N at a subsurface interstitial site of the Ni/Si-terminated NiSi(111) surface, axes b < a < c, the most weakly bound atom of an adsorbed layer of 5.2 N atoms/nm² (4 per cell), with the others left on the surface, most stable site up to 2.15 Å deep
functional: BEEF-vdW on rescaled rev-vdW-DF2 geometries
remark: the same calculation in rev-vdW-DF2 missed its lab check on pure metals; the layer reconstructs the surface, and other reconstructions may be lower
ΔE relative to on-surface N: 1.67 eV